hexagonal GaInSeS (P-6m2) was studied in r2SCAN+rVV10, where its volume per atom equals 25.5 Å³ per atom.

orthorhombic MgLiF3 (Pna2_1) was studied in r²SCAN, where its static k value equals 11.8.

Within r²SCAN, tetragonal Pt4Pd3Ir3H2 (P-4m2) is found to have a net magnetization of 0.00 μ_B/atom.

Within r2SCAN+rVV10, monoclinic MnGe3Te4 (Pm) is found to have a volume per atom of 26.1 Å³ per atom.

tetragonal Pb2Rh (I4/mcm) was studied in GGA-PBEsol, where its ω_log equals 8.9 meV, its London penetration depth λ_L in the clean limit equals 54 nm, its superconducting coherence length in the clean limit equals 634 nm and its λ × mean-squared phonon energy equals 55 meV².

tetragonal InNaBr2 (P4/mmm) was studied in r2SCAN+rVV10, where its volumetric mass density equals 3.92 g/cm^3, its energy above the convex hull of competing phases equals 90 meV/atom and its E_coh equals 2.87 eV atom⁻¹.

Within linear response in PBEsol, tetragonal CuLiAs (P4/nmm) is found to have an electron-phonon coupling strength of 0.28.

Cs2Ag2Cl (P4/mmm) was studied in r2SCAN+rVV10, where its formation energy equals -0.81 eV atom⁻¹.

2H-NbLiS2 was studied in HSE, where its calculated energy band gap equals 1.13 eV.

hexagonal silver monochloride (P6_3/mmc) was studied in r2SCAN+rVV10, where its volumetric mass density equals 5.66 g/cm^3, its energy above the convex hull of competing phases equals 9 meV/atom and its E_coh equals 2.91 eV atom⁻¹. In the lab, AgCl (Fm-3m) shows a density of 5.56 g/cm³ (single crystal, 293 K) and a cohesive energy of 533.3 kJ/mol, or 2.7636 eV per atom (298 K).

trigonal Pb3Ti3O12B2 (P31m) was studied in r²SCAN, where its formation energy equals -2.52 eV atom⁻¹.

Within r2SCAN+rVV10, alpha-titanium nitride bromide is found to have a net magnetization of 0.00 μ_B/atom.